Computed values

Compound; Symmetry; Case; Method; Remark; Result
ZnAl2O4; P-42m; -; GW (G₀W₀@r2SCAN); -; theoretical electronic band gap 5.87 eV
trigonal Eu₂H₃Cl; P3̄m1, no. 164; +2.4% (0001) biaxial strain, out-of-plane dimension fixed; LDA+U; -; max. atomic spin moment ms 6.742 μB
CoRu2Au; P4/mmm; -; DFT-PBEsol; doubtful; net magnetic moment μ 0.23 μ_B/atom
cubic intermetallic Au₂CuBi; Fm3̄m, no. 225; -; r2SCAN+rVV10; -; "electronic DOS in a window of about ±0.2 eV centered on the Fermi energy 0.484 states/eV per atom; avg. Fermi velocity vF 8.488 10⁵ m/s"
1T-PdSe₂; -; [0001] axis strained uniaxially by -1.2%; HSE12s; -; "electronic DOS in a window of about ±0.2 eV centered on the Fermi energy 0.297 states/eV per atom; avg. Fermi velocity vF 5.155 10⁵ m/s"
trigonal ScCsSe₂O₈; P3̄m1, no. 164; -; DFT-PBEsol; -; mean atomic volume 18.8 A^3/atom
orthorhombic vanadium titanium rhenium sulfide V₂TiReS₈; Pmm2, no. 25; -; rVV10; -; minimum optical phonon frequency ω_min at the Γ point (imaginary modes negative) 27.57 cm⁻¹
orthorhombic intermetallic Co₂Ag₃Ni₃; Amm2, no. 38; -; MACE-MPA-0 (machine-learned potential); -; bulk modulus K 134 GPa
trigonal ordered PbSe₀.₈Te₀.₂; P3̄m1, no. 164; -; DFT-PBEsol; -; "harmonic average of the effective mass of holes over crystal directions 0.626 m_e; ΔE vs. P3m1 order -3.884 meV per atom"
rhombohedral scandium molybdenum nitride ScMoN₂; R3̄m, no. 166; -; PET-OMAD-S (machine-learned potential); -; "G_VRH 158.2 GPa; VRH-averaged elastic modulus E 398.4 GPa; C11 474.2 GPa; C12 143.1 GPa; C13 201.4 GPa; C33 442.0 GPa"
PbTe2; I4/mcm; -; r2SCAN-L; -; enthalpy of formation -0.29 eV atom⁻¹
Ti4TaCrC4; P3m1; -; DFT (LDA); doubtful; max. atomic spin moment ms 0.000 μB
tetragonal VBBiO; P4/nmm, no. 129; -; DFT-HSE06; -; max. atomic spin moment ms 1.922 μB
Nb3MoC4; R-3m; -; PET-MAD-S 1.6 (machine-learned potential); -; "C44 173.7 GPa; ν_VRH 0.301; polycrystalline longitudinal sound velocity 7.188 km/s; shear sound speed (polycrystalline) 3.832 km/s; elastic-constant Debye temperature TD 571.2 K"
trigonal indium bismuth selenide InBi₄Se₇; P3̄m1, no. 164; -; rVV10; -; "C44 22.00 GPa; ν_VRH 0.308"
rhombohedral ordered Mg₀.₂₅Hg₀.₅Zn₀.₂₅Te; R3m, no. 160; -; MACE-MPA-0 (machine-learned potential); -; enthalpy of formation -0.43 eV atom⁻¹